layer of adsorbed CHC on silicon-terminated NiSi$_{2}$ (111), cell cross-section 1.15 nm^2 / RPBE//rev-vdW-DF2 (remark: not checked against measurements; the surface itself rearranges) / integral formation energy per adsorbate at 6.1 nm⁻², CH$_{4}$(g)/H$_{2}$(g) references 4.16 eV / integral formation energy per adsorbate at 7.8 nm⁻², CH$_{4}$(g)/H$_{2}$(g) references 4.28 eV / integral formation energy per adsorbate at 8.7 nm⁻², CH$_{4}$(g)/H$_{2}$(g) references 4.37 eV / integral formation energy per adsorbate at 13.0 nm⁻², CH$_{4}$(g)/H$_{2}$(g) references 4.57 eV
hexagonal MoSi$_{2}$(10$\bar{1}$1) slab with a layer of O adatoms on its Si-terminated surface, cell cross-section 1.07 nm^2 / rev-vdW-DF2 (remark: not checked against measurements; the surface itself rearranges; may be far too high, as forms that rebuild the surface were set aside) / mean reaction energy per adsorbate for forming the adlayer from O$_{2}$(g), at 23.4 nm⁻² -3.53 eV
cobalt (0001) surface with adsorbed NH, cell cross-section 0.85 nm^2 / r²SCAN+rVV10//rev-vdW-DF2 (remark: not checked against measurements; its magnetic state may differ from rev-vdW-DF2's) / integral formation energy per adsorbate at 4.7 nm⁻², NH$_{3}$(g)/H$_{2}$(g) references -0.16 eV / integral formation energy per adsorbate at 7.1 nm⁻², NH$_{3}$(g)/H$_{2}$(g) references -0.04 eV / integral formation energy per adsorbate at 9.4 nm⁻², NH$_{3}$(g)/H$_{2}$(g) references 0.01 eV / integral formation energy per adsorbate at 11.8 nm⁻², NH$_{3}$(g)/H$_{2}$(g) references 0.24 eV / integral formation energy per adsorbate at 14.1 nm⁻², NH$_{3}$(g)/H$_{2}$(g) references 0.37 eV / integral formation energy per adsorbate at 15.3 nm⁻², NH$_{3}$(g)/H$_{2}$(g) references 0.43 eV
adlayer of iPr-amd on Ni-terminated δ-Ni2Si(100) (axes b < a < c), 1.57 nm² cell, iPr-amd: N,N'-diisopropylacetamidinate / optB88-vdW//rev-vdW-DF2 (remark: not checked against measurements) / adlayer formation energy per adsorbate at 0.6 nm⁻², from CH$_{4}$(g), NH$_{3}$(g) and H$_{2}$(g) 4.75 eV / adlayer formation energy per adsorbate at 1.3 nm⁻², from CH$_{4}$(g), NH$_{3}$(g) and H$_{2}$(g) 4.79 eV / adlayer formation energy per adsorbate at 1.9 nm⁻², from CH$_{4}$(g), NH$_{3}$(g) and H$_{2}$(g) 5.09 eV
layer of adsorbed CH$_{3}$O on Si-terminated ZrSi$_{2}$(021) (lattice parameters c < a < b), cell cross-section 0.92 nm^2 / rev-vdW-DF2 (remark: not checked against measurements; the surface itself rearranges) / adlayer formation energy per adsorbate at 6.6 nm⁻², from CH$_{4}$(g), H$_{2}$O(g) and H$_{2}$(g) -0.13 eV / adlayer formation energy per adsorbate at 7.6 nm⁻², from CH$_{4}$(g), H$_{2}$O(g) and H$_{2}$(g) -0.06 eV / adlayer formation energy per adsorbate at 8.7 nm⁻², from CH$_{4}$(g), H$_{2}$O(g) and H$_{2}$(g) 0.01 eV / adlayer formation energy per adsorbate at 9.8 nm⁻², from CH$_{4}$(g), H$_{2}$O(g) and H$_{2}$(g) 0.09 eV / adlayer formation energy per adsorbate at 10.9 nm⁻², from CH$_{4}$(g), H$_{2}$O(g) and H$_{2}$(g) 0.25 eV
adlayer of MoCp on Mo(111), cell cross-section 1.55 nm^2 / rev-vdW-DF2 (remark: not checked against measurements) / mean energy of formation per adsorbate from Mo(s), CH$_{4}$(g) and H$_{2}$(g) at 0.6 per nm² 3.34 eV / mean energy of formation per adsorbate from Mo(s), CH$_{4}$(g) and H$_{2}$(g) at 1.3 per nm² 3.38 eV / mean energy of formation per adsorbate from Mo(s), CH$_{4}$(g) and H$_{2}$(g) at 1.9 per nm² 3.49 eV / mean energy of formation per adsorbate from Mo(s), CH$_{4}$(g) and H$_{2}$(g) at 2.6 per nm² 3.54 eV / mean energy of formation per adsorbate from Mo(s), CH$_{4}$(g) and H$_{2}$(g) at 3.2 per nm² 3.85 eV / mean energy of formation per adsorbate from Mo(s), CH$_{4}$(g) and H$_{2}$(g) at 3.9 per nm² 4.18 eV
an adlayer of OH on Ni/Si-terminated NiSi(010) (axes b < a < c), 1.16 nm² cell / r²SCAN+rVV10//rev-vdW-DF2 (remark: not checked against measurements; at best metastable in rev-vdW-DF2; lies above a mixture of thinner and denser layers in rev-vdW-DF2) / integral formation energy per adsorbate at 7.8 nm⁻², H$_{2}$O(g)/H$_{2}$(g) references -1.41 eV
CH$_{3}$CH(CH$_{2}$)CH$_{3}$(ads) on IrAl(110), mixed Al–Ir termination, cell cross-section 1.02 nm^2 / r²SCAN+rVV10//rev-vdW-DF2 (remark: not checked against measurements) / integral formation energy per adsorbate at 1.0 nm⁻², CH$_{4}$(g)/H$_{2}$(g) references 2.30 eV / integral formation energy per adsorbate at 2.0 nm⁻², CH$_{4}$(g)/H$_{2}$(g) references 2.19 eV / integral formation energy per adsorbate at 2.9 nm⁻², CH$_{4}$(g)/H$_{2}$(g) references 2.21 eV / integral formation energy per adsorbate at 3.9 nm⁻², CH$_{4}$(g)/H$_{2}$(g) references 2.19 eV / integral formation energy per adsorbate at 4.9 nm⁻², CH$_{4}$(g)/H$_{2}$(g) references 2.46 eV / integral formation energy per adsorbate at 5.9 nm⁻², CH$_{4}$(g)/H$_{2}$(g) references 2.94 eV
layer of adsorbed CH$_{2}$CHCH$_{2}$ on the Si-terminated PtSi(011) slab (axes labelled so that b < a < c), cell cross-section 1.58 nm^2 / RPBE//rev-vdW-DF2 (remark: not checked against measurements) / integral formation energy per adsorbate at 6.3 nm⁻², CH$_{4}$(g)/H$_{2}$(g) references 3.59 eV
adlayer of TaCp on Al-terminated Al3Ta(110), cell cross-section 1.86 nm^2 / r²SCAN+rVV10//rev-vdW-DF2 (remark: not checked against measurements; may be too high, as it was run without spin) / mean energy of formation per adsorbate from Ta(s), CH$_{4}$(g) and H$_{2}$(g) at 0.5 per nm² 5.58 eV / mean energy of formation per adsorbate from Ta(s), CH$_{4}$(g) and H$_{2}$(g) at 1.1 per nm² 5.18 eV / mean energy of formation per adsorbate from Ta(s), CH$_{4}$(g) and H$_{2}$(g) at 2.7 per nm² 5.38 eV / mean energy of formation per adsorbate from Ta(s), CH$_{4}$(g) and H$_{2}$(g) at 4.3 per nm² 5.79 eV
C$_{2}$H$_{5}$/γ-TiAl(110) (Al-terminated), cell cross-section 1.37 nm^2 / optB88-vdW//rev-vdW-DF2 (remark: not checked against measurements; the surface itself rearranges) / integral formation energy per adsorbate at 6.6 nm⁻², CH$_{4}$(g)/H$_{2}$(g) references 1.20 eV
an adlayer of CHC on Mo/N-terminated β-Mo2N(001), 1.08 nm² cell / r²SCAN+rVV10//rev-vdW-DF2 (remark: not checked against measurements; the surface itself rearranges; the program warned about an electronic state) / integral formation energy per adsorbate at 11.1 nm⁻², CH$_{4}$(g)/H$_{2}$(g) references 3.63 eV / integral formation energy per adsorbate at 12.0 nm⁻², CH$_{4}$(g)/H$_{2}$(g) references 3.73 eV
layer of adsorbed CN on silicon-terminated Mo$_{5}$Si$_{3}$ (110), cell cross-section 1.01 nm^2 / rev-vdW-DF2 (remark: not checked against measurements; the surface itself rearranges) / adlayer formation energy per adsorbate at 9.9 nm⁻², from CH$_{4}$(g), NH$_{3}$(g) and H$_{2}$(g) 2.79 eV / adlayer formation energy per adsorbate at 10.9 nm⁻², from CH$_{4}$(g), NH$_{3}$(g) and H$_{2}$(g) 2.90 eV
adlayer of Me-amd on Si-terminated IrSi(011) (axes b < a < c), 1.57 nm² cell, Me-amd: N,N'-dimethylacetamidinate / optB88-vdW//rev-vdW-DF2 (remark: not checked against measurements; a forced packing, past saturation) / adlayer formation energy per adsorbate at 4.4 nm⁻², from CH$_{4}$(g), NH$_{3}$(g) and H$_{2}$(g) 3.39 eV / adlayer formation energy per adsorbate at 5.1 nm⁻², from CH$_{4}$(g), NH$_{3}$(g) and H$_{2}$(g) 3.77 eV
an adlayer of Cp on W(110), 1.14 nm² cell / r²SCAN+rVV10//rev-vdW-DF2 (remark: not checked against measurements) / integral formation energy per adsorbate at 0.9 nm⁻², CH$_{4}$(g)/H$_{2}$(g) references 3.92 eV / integral formation energy per adsorbate at 1.8 nm⁻², CH$_{4}$(g)/H$_{2}$(g) references 3.98 eV / integral formation energy per adsorbate at 3.5 nm⁻², CH$_{4}$(g)/H$_{2}$(g) references 3.96 eV
an adlayer of atomic N on Si-terminated MnP-type RhSi(011) (axes b < a < c), 1.58 nm² cell / rev-vdW-DF2 (remark: not checked against measurements; the surface itself rearranges) / mean reaction energy per adsorbate for forming the adlayer from N$_{2}$(g), at 10.1 nm⁻² 0.50 eV
adlayer of Cp on N-terminated ε-TaN(10-11), cell cross-section 1.96 nm^2 / r²SCAN+rVV10//rev-vdW-DF2 (remark: not checked against measurements; a forced packing, past saturation) / integral formation energy per adsorbate at 4.1 nm⁻², CH$_{4}$(g)/H$_{2}$(g) references 5.13 eV
layer of adsorbed CH$_{3}$O on aluminum-terminated Al$_{3}$Ti (110), cell cross-section 1.4 nm^2 / RPBE//rev-vdW-DF2 (remark: not checked against measurements; the surface itself rearranges; may be far too high, as forms that rebuild the surface were set aside) / adlayer formation energy per adsorbate at 12.9 nm⁻², from CH$_{4}$(g), H$_{2}$O(g) and H$_{2}$(g) 1.11 eV
Al(CH$_{3}$)(ads) on CoAl(110), mixed Al–Co termination, cell cross-section 0.91 nm^2 / r²SCAN+rVV10//rev-vdW-DF2 (remark: not checked against measurements; the slab's lower magnetic state isn't used) / mean energy of formation per adsorbate from Al(s), CH$_{4}$(g) and H$_{2}$(g) at 8.8 per nm² -0.91 eV
layer of adsorbed CHC on silicon-terminated CoSi$_{2}$ (111), cell cross-section 1.12 nm^2 / r²SCAN+rVV10//rev-vdW-DF2 (remark: not checked against measurements; the surface itself rearranges; at best metastable in rev-vdW-DF2; may be far too high, as forms that rebuild the surface were set aside) / integral formation energy per adsorbate at 13.5 nm⁻², CH$_{4}$(g)/H$_{2}$(g) references 4.24 eV
rhodium (111) surface with adsorbed C$_{2}$H$_{5}$, cell cross-section 1.01 nm^2 / RPBE//rev-vdW-DF2 / integral formation energy per adsorbate at 1.0 nm⁻², CH$_{4}$(g)/H$_{2}$(g) references 1.75 eV / integral formation energy per adsorbate at 2.0 nm⁻², CH$_{4}$(g)/H$_{2}$(g) references 1.76 eV / integral formation energy per adsorbate at 3.0 nm⁻², CH$_{4}$(g)/H$_{2}$(g) references 1.77 eV / integral formation energy per adsorbate at 4.0 nm⁻², CH$_{4}$(g)/H$_{2}$(g) references 1.77 eV / integral formation energy per adsorbate at 5.0 nm⁻², CH$_{4}$(g)/H$_{2}$(g) references 1.92 eV / integral formation energy per adsorbate at 6.0 nm⁻², CH$_{4}$(g)/H$_{2}$(g) references 2.09 eV
platinum (111) surface with adsorbed NH$_{2}$, cell cross-section 1.29 nm^2 / rev-vdW-DF2 / integral formation energy per adsorbate at 0.8 nm⁻², NH$_{3}$(g)/H$_{2}$(g) references -0.17 eV / integral formation energy per adsorbate at 3.1 nm⁻², NH$_{3}$(g)/H$_{2}$(g) references -0.06 eV / integral formation energy per adsorbate at 4.7 nm⁻², NH$_{3}$(g)/H$_{2}$(g) references 0.05 eV / integral formation energy per adsorbate at 6.2 nm⁻², NH$_{3}$(g)/H$_{2}$(g) references 0.14 eV / integral formation energy per adsorbate at 9.3 nm⁻², NH$_{3}$(g)/H$_{2}$(g) references 0.25 eV / integral formation energy per adsorbate at 10.9 nm⁻², NH$_{3}$(g)/H$_{2}$(g) references 0.31 eV
layer of adsorbed NH on aluminum-terminated NiAl (100), cell cross-section 1.0 nm^2 / RPBE//rev-vdW-DF2 (remark: not checked against measurements; the surface itself rearranges; lies above a mixture of thinner and denser layers in rev-vdW-DF2; may be far too high, as forms that rebuild the surface were set aside) / integral formation energy per adsorbate at 10.0 nm⁻², NH$_{3}$(g)/H$_{2}$(g) references -0.60 eV
layer of adsorbed CN on silicon-terminated Mo$_{3}$Si (110), cell cross-section 1.35 nm^2 / RPBE//rev-vdW-DF2 (remark: not checked against measurements) / adlayer formation energy per adsorbate at 0.7 nm⁻², from CH$_{4}$(g), NH$_{3}$(g) and H$_{2}$(g) 3.09 eV / adlayer formation energy per adsorbate at 5.9 nm⁻², from CH$_{4}$(g), NH$_{3}$(g) and H$_{2}$(g) 2.92 eV